DFT results

| crystal | case | functional | mass per unit volume [g/cc] |
|---|---|---|---|
| tetragonal Y:HfO2 (space group P42/nmc) with 6.25% Y on the cation sublattice, 1.56% compensating vacancies on the O sublattice and sequential dopant filling of adjacent cation layers perpendicular to the polar phase's c axis | fully relaxed Hf30Y2O63 supercell | r²SCAN+rVV10 | 10.228 |